First-principles data

| compound | symmetry | system | functional | remark | ionization potential [eV] |
|---|---|---|---|---|---|
| AcFBrI | R3m | sheet, 2 layers thick | optB86b-vdW | doubtful | 6.70 |
| InBNP | Cm | (010) slab, 7.5 Å thick film | GGA-PBEsol | - | 4.76 |
| SrMgSi | Pnma | (100) slab, 15.5 Å thick film | TASK | - | 4.11 |
| PbCdSn$_2$S$_4$ | Pm | sheet, 1L | r²SCAN+rVV10 | doubtful | 3.51 |
| LaScAgGa | F-43m | (110) slab, 5.1 Å thick film | r²SCAN | - | 2.76 |
| Cu$_2$CdSiS$_3$Se | Cm | (010) slab, 15.5 Å thick film | HSE | - | 6.37 |
| BaAlSiF | P4/nmm | (101) surface, 11.5 Å film | HSE12+SOC | - | 4.04 |
| K$_2$CuNbSe$_4$ | Fddd | (010) slab, 16.7 Å thick film | BEEF-vdW | - | 4.84 |
| Re2 S1 Se1 Te2 | P1̄ | freestanding sheet, 3-layer | mBEEF | - | 5.21 |
| GaAl2Te3 | C2/m | sheet, 2 layers | r²SCAN+D3(BJ) | - | 5.15 |
| HfTe$_5$ | Cm | sheet, 1L | rVV10 | - | 4.92 |
| Ga$_3$NP$_2$ | Imm2 | (010) slab, 5.5 Å thick film | mBEEF | - | 6.00 |
| LiBiF4 | I41/a | (101) surface, 14.3 Å film | LDA | - | 6.92 |
| MgCdZnTe$_3$ | - | (010) film, approximately 9 Å thick, indexed in the ordered unit cell, with Se on the outermost Te sites | HSE | - | 6.13 |
| ordered Sn$_{0.25}$Si$_{0.75}$ | Imm2 | (010) slab, slab thickness 13.2 Å, H-passivated | GGA-PBEsol | - | 4.27 |
| FrKCl2 | R-3m | (11-20) surface, 7.0 Å film | GGA-PBEsol | - | 5.36 |
| YI$_3$ | - | neutral iodine vacancy defect (2-fold site) in a sheet, 32-atom supercell | r²SCAN | - | 4.31 |
| BaTiH4 | R-3m | (11-20) surface, 5.2 Å film | HSE12s | - | 1.61 |
| Pb$_6$S$_5$Te | P2/m | (110) slab, 3.7 Å thick film | LDA | - | 4.43 |
| LiC$_2$HO$_2$ | P-1 | (010) slab, 14.1 Å thick film | r²SCAN+rVV10 | - | 6.64 |
| BiScTe$_3$ | R3m | sheet, 2 layers thick | LDA | doubtful | 5.37 |
| RuTlF$_6$ | R-3m | (11-20) slab, 15.5 Å thick film | r²SCAN | - | 8.33 |
| NaZr$_2$AsTe$_2$ | R-3m | (11-20) slab, 4.0 Å thick film | HISS+SOC | doubtful: this k-mesh is coarse for a metal | 4.32 |
| CaCuBi | F-43m | (110) slab, 7.0 Å thick film | optB88-vdW | - | 4.04 |